DFT results

| Formula | Space group | Case | Theory | Remark | Result |
|---|---|---|---|---|---|
| TiTa2Nb5 | I4/mmm, no. 139 | - | PBEsol | - | heat of formation 0.0 eV atom⁻¹ |
| GaBr2I | P63/mmc, no. 194 | -1.5% biaxial strain in the (11-20) plane, other dimensions held | HSE06 | - | calculated direct band gap 1.977 eV |
| Na2LiPO4 | I-42m, no. 121 | - | PBEsol | - | minimum optical phonon frequency ω_min at the Γ point (imaginary modes negative) 131.1 1/cm; average ε∞ 2.382; mean long-wavelength refractive index 1.544; birefringence Δn (ne − no) -0.006 |
| Ga2AlAsN2 | P3m1 | - | r2SCAN+SOC | doubtful: it includes the strain energy of another functional's geometry | heat of formation -0.4 eV atom⁻¹ |
| TaZr3C4 | Pm-3m, no. 221 | - | r2SCAN+SOC | - | average volume per atom 12 Å³/atom |
| Zn2Sn2Bi2PAs | P1, no. 1 | - | r²SCAN | - | polycrystalline shear modulus in the Voigt-Reuss-Hill approximation 27.66 GPa; VRH-averaged elastic modulus E 70.28 GPa; ω_max(Γ) of the simulation cell 319.5 1/cm; Zn2Sn2P3As–Zn2Sn2Bi3As mixing energy (C2 endmembers as reference) 15.91 meV per atom; ν (Hill average) 0.271; longitudinal wave speed cL in a polycrystal 3.695 km s⁻¹ |
| ScPdCuSn | F-43m | - | HSE06 | - | heat of formation -0.8 eV atom⁻¹ |
| Ba4SSe3 | Cmmm | +2.4% biaxial strain in the (100) plane | PBEsol | - | calculated VBM–CBM gap 1.8 eV |